First-principles data

- In3GaP3Sb (space group Amm2): MACE-MPA-0 (machine-learned potential) volume 27 Å³ per atom
- ordered ZnGe0.5Sn1.5O3 (space group Cm): PBEsol+U computed bandgap energy 0.8 eV
- TeAsCl (space group P3m1): r2SCAN+D3(BJ) (remark: doubtful: two programs disagree under rev-vdW-DF2) effective mass of electrons 0.21 mₑ
- ordered RbSr0.5Ca0.5As0.5P0.5 (space group Pm), +3% uniaxial strain along [100], other dimensions held: DFT (PBEsol) computed bandgap energy 1.1 eV
- titanium vanadium ruthenium silicide Ti3VRu2Si4 (space group Amm2), +3% uniaxial strain along [010]: TM density of states within about 0.2 eV of the Fermi energy 0.676 states/eV per atom, electron spin polarization in an energy window around EF 0.04 %, maximum spin magnetic moment on a single atom 0.877 μ_B
- C2H6Hg (space group P2_1/c): r2SCAN+D3(BJ)-ATM (remark: doubtful) harmonic average of the effective mass of holes over crystal directions 2.203 mₑ
- CoCu2 (space group P21/m): PBEsol+DMFT (remark: not the ground state) largest long-lived d-shell local moment in the paramagnetic state 1.127 μ_B, largest instantaneous d-shell magnetic moment 1.657 μ_B, m*/m_band 3.537
- intermetallic LiHfRhSn (space group F-43m): DFT (LDA) formation energy from the elements -0.8 eV atom⁻¹
- ordered RuAs1.5P0.5 (space group Pm): DFT (r2SCAN) optical absorption threshold at 10 per micron 1.408 eV, optical reflectance for 589 nm light 44.47 %, refractive index at a wavelength of 589 nm 4.733, optical extinction coefficient at a wavelength of 589 nm 1.109, refractive index at a wavelength of 193 nm 1.537, optical extinction coefficient at a wavelength of 193 nm 3.073
- calcium cobalt iron germanide CaCoFeGe2 (space group I-4m2), on the lattice of CaIrFeGe2: DFT (r2SCAN) magnetic moment 0.8 μ_B/atom
- TaRe3S4Te4 (space group Pm): optB88-vdW computed bandgap energy 0.0 eV
- intermetallic PtAgCu2Al6 (space group P3m1): hybrid DFT (HSE06) computed bandgap energy 0.0 eV